First-principles data

[transition-state theory on r²SCAN+rVV10 (no better than guessing on published processes)] clean Cu(111) vs. SiOCH modelled as methylated a-SiO₂ with 2.8 Si-CH₃/nm² and 1.4 OH/nm², initial uptake of tricarbonyl(2,3-dimethylbutadiene)ruthenium after the inhibitor butanethiol (100 Pa; a layer with a one-molecule gap in each cell wherever it stays), precursor gas at 10 Pa (remark: this method missed its lab check on sticking probabilities; first steps on ideal surfaces, not a film's selectivity; one patch of a glass that a learned potential made; the slab may have a lower form; this approach missed its lab check on selectivity; uptake on Cu(111) is rough; uptake on SiOCH may be too low): log10[uptake rate on Cu(111) / uptake rate on SiOCH] at 150 °C = -19.4